Calculated properties

[PBEsol ΔSCF on r²SCAN+rVV10 geometries] pristine hexagonal La₂O₃(0001), C atom (bonded to 3 H and C; one of 2 alike) of intact adsorbed iPrOH, θ = 0.83 nm⁻² (remark: not checked against measurements; a little less sure, as it converged slowly): core-level C 1s binding-energy shift (relative to C bonded to 3 H and C in gaseous iPrOH, a mean over 2 such atoms) = -1.14 eV
[r²SCAN ΔSCF on r²SCAN+rVV10 geometries] clean NiSi(010) slab (Miller indices referred to the Pnma cell with b shortest), C atom (bonded to 3 H and N; one of 8 alike) of intact adsorbed Zr(NMe2)4, θ = 0.44 nm⁻² (remark: not checked against measurements; the thin slab distorts; the surface is metastable, as it has a lower form; partly dissociated, with a bond stretched by over 18%; a charge-transfer final state, so the main line may lie higher): core-level C 1s binding-energy shift (relative to C bonded to 3 H and N in gaseous Zr(NMe2)4, a mean over 8 such atoms, after adding the adsorbate-free surface's work function) = -0.23 eV, final-state (screening) part of the C 1s shift (relative to C bonded to 3 H and N in gaseous Zr(NMe2)4, a mean over 8 such atoms, after adding the adsorbate-free surface's work function) = -1.55 eV
[RPBE ΔSCF on r²SCAN+rVV10 geometries] adsorbate-free Ir(111), C atom (bonded to 3 H and N; one of 4 alike) of intact adsorbed Zr(NEtMe)4, θ = 0.63 nm⁻² (remark: not checked against measurements): core-level C 1s binding-energy shift (relative to C bonded to 3 H and N in gaseous Zr(NEtMe)4, a mean over 4 such atoms, after adding the adsorbate-free surface's work function) = -0.77 eV
[PBEsol ΔSCF on r²SCAN+rVV10 geometries] Si(100)(2×1) with 0.5 ML NH₂ and 0.5 ML H paired on each dimer, with NH₂ confined to one side of the row, C atom (bonded to 3 H and Ga; one of 3 alike) of intact adsorbed GaMe3, θ = 0.85 nm⁻² (remark: not checked against measurements): core-level C 1s binding-energy shift (relative to C bonded to 3 H and Ga in gaseous GaMe3) = -2.23 eV
[r²SCAN ΔSCF on r²SCAN+rVV10 geometries] hydroxylated wurtzite ZnO(0001), with 5.6 bridging OH per nm², C atom (in C4H12GaN2; bonded to 3 H and N; C-N 1.47 Å; one of 2 alike) of the adsorbed product of the step O-H* + Ga(NMe2)3 → O-Ga(NMe2)2* + HNMe2, coverage 0.92 per nm² (remark: not checked against measurements; the slab has an unscreened polarization field; the product may have lower forms): core-level C 1s binding-energy shift (relative to C bonded to 3 H and N in gaseous Ga(NMe2)3) = -2.26 eV, initial-state part of the C 1s shift (relative to C bonded to 3 H and N in gaseous Ga(NMe2)3) = -0.95 eV, final-state (screening) part of the C 1s shift (relative to C bonded to 3 H and N in gaseous Ga(NMe2)3) = -1.31 eV
[r²SCAN ΔSCF on r²SCAN+rVV10 geometries] (0001)-oriented α-Al₂O₃ with its surface hydroxylated to 15.3 bridging OH per nm², C atom (in a molecule with no bond to the surface; bonded to 2 H and 2 C; one of 2 alike) of intact adsorbed BuOH, θ = 0.73 nm⁻² (remark: not checked against measurements): core-level C 1s binding-energy shift (relative to C bonded to 2 H and 2 C in gaseous BuOH, a mean over 2 such atoms) = -0.88 eV, initial-state part of the C 1s shift (relative to C bonded to 2 H and 2 C in gaseous BuOH, a mean over 2 such atoms) = -0.03 eV, final-state (screening) part of the C 1s shift (relative to C bonded to 2 H and 2 C in gaseous BuOH, a mean over 2 such atoms) = -0.85 eV
[r²SCAN ΔSCF on r²SCAN+rVV10 geometries] amorphous HfO2 with 6.7 OH per nm², C atom (bonded to 3 H and N; one of 4 alike) of intact adsorbed SiH2(NMe2)2, coverage 0.84 per nm² (remark: not checked against measurements; one small patch, and a learned potential made the glass): core-level C 1s binding-energy shift (relative to C bonded to 3 H and N in gaseous SiH2(NMe2)2) = -1.12 eV, initial-state part of the C 1s shift (relative to C bonded to 3 H and N in gaseous SiH2(NMe2)2) = 0.17 eV, final-state (screening) part of the C 1s shift (relative to C bonded to 3 H and N in gaseous SiH2(NMe2)2) = -1.29 eV
[RPBE ΔSCF on r²SCAN+rVV10 geometries] adsorbate-free Ru(0001), C atom (in C6H18N3Ti; bonded to 3 H and N; C-N 1.44 Å) of the adsorbed product of the step Ti(NMe2)4 → Ti(NMe2)3* + NMe2*, θ = 0.99 nm⁻² (remark: not checked against measurements; the product may have lower forms; the hole is probably overscreened in this small cell): core-level C 1s binding-energy shift (relative to C bonded to 3 H and N in gaseous Ti(NMe2)4, a mean over 8 such atoms, after adding the adsorbate-free surface's work function) = -0.37 eV
[r²SCAN ΔSCF on r²SCAN+rVV10 geometries] adsorbate-free Pt(111), C atom (bonded to O and Mo; one of 3 alike) of intact adsorbed Mo(CO)6, θ = 0.94 nm⁻² (remark: not checked against measurements; at best metastable, as a reacted form is lower): core-level C 1s binding-energy shift (relative to C bonded to O and Mo in gaseous hexacarbonylmolybdenum, after adding the adsorbate-free surface's work function) = -1.84 eV, initial-state part of the C 1s shift (relative to C bonded to O and Mo in gaseous hexacarbonylmolybdenum, after adding the adsorbate-free surface's work function) = 0.66 eV, final-state (screening) part of the C 1s shift (relative to C bonded to O and Mo in gaseous hexacarbonylmolybdenum, after adding the adsorbate-free surface's work function) = -2.50 eV
[PBEsol ΔSCF on r²SCAN+rVV10 geometries] (1̄11)-oriented monoclinic ZrO₂ after surface hydroxylation (4.5 × 10¹⁴ OH/cm² in bridging sites), C atom (bonded to H and 2 C; one of 3 alike) of intact adsorbed HfCp(NMe2)3, θ = 0.75 nm⁻² (remark: not checked against measurements; partly dissociated, with a bond stretched by over 18%; at best metastable, as a reacted form is lower; a bond of the surface opens): core-level C 1s binding-energy shift (relative to C bonded to H, 2 C and Hf in gaseous HfCp(NMe2)3) = -1.62 eV
[r²SCAN ΔSCF on HSE06 geometries] 4H-SiC(112̄0) with an overlayer of SiO₂, C atom (bonded to 4 Si at 1.85 to 2.15 Å; 3.0 Å from the defect's centre; 3.8 Å into the 4H-SiC from the interface) at a C vacancy (charge -2; 6.9 Å into the 4H-SiC from the interface) in a stack (remark: atoms' shifts narrowly missed their lab check; one small model of the interface): core-level C 1s binding-energy shift (relative to the mean line inside the 4H-SiC without the defect) = -1.38 eV
[PBEsol ΔSCF on r²SCAN+rVV10 geometries] bare Cu(111), C atom (bonded to H and 2 C; one of 2 alike) of intact adsorbed InCp, coverage 1.14 per nm² (remark: not checked against measurements): core-level C 1s binding-energy shift (relative to C bonded to H, 2 C and In in gaseous InCp, after adding the adsorbate-free surface's work function) = -0.70 eV
[RPBE ΔSCF on r²SCAN+rVV10 geometries] p(2×1)-O/Mo(110) (0.5 ML, threefold hollow), C atom (in C3H7O; bonded to H, O and 2 C) of reacted Ti(OiPr)4 (split into C9H21O3Ti (on Mo and O) and C3H7O (on Mo)), θ = 0.55 nm⁻² (remark: not checked against measurements; other products may be lower): core-level C 1s binding-energy shift (relative to C bonded to H, O and 2 C in gaseous Ti(OiPr)4, after adding the adsorbate-free surface's work function) = -0.57 eV
[r²SCAN ΔSCF] 4H-carborundum, C-P pair (CSi–PSi), 4H polytype, charge -1, on the Si site with 4 C at 1.88 to 1.89 Å, atom: C with 3 C at 1.60 to 1.61 Å, part of the defect (remark: such values missed their lab check): core-level C 1s binding-energy shift (relative to the mean over C's sites in the perfect crystal) = 0.73 eV, initial-state part of the C 1s shift (relative to the mean over C's sites in the perfect crystal) = 1.32 eV, final-state (screening) part of the C 1s shift (relative to the mean over C's sites in the perfect crystal) = -0.59 eV
[HSE06 ΔSCF on r²SCAN+rVV10 geometries] amorphous SiO2 with 4.1 OH per nm², C atom (in C7H9O2Si; bonded to 3 H and O) of the adsorbed product of the step O-SiPh(OMe)2* + H2O → O-SiPh(OH)(OMe)* + MeOH (earlier: SiPh(OMe)3 binds at O-H and loses OMe as MeOH), coverage 0.69 per nm² (remark: not checked against measurements; one small patch, and a learned potential made the glass; the surface is metastable, as it has a lower form; the product may have lower forms): core-level C 1s binding-energy shift (relative to C bonded to 3 H and O in gaseous SiPh(OMe)3) = 0.34 eV
[all-electron r²SCAN ΔSCF on r²SCAN+rVV10 geometries] gaseous dimethylsilane (SiH2Me2), C atom (bonded to 3 H and Si; one of 2 alike), isolated molecular species: core-level C 1s binding-energy shift (relative to C bonded to 4 H in gaseous CH4) = -0.71 eV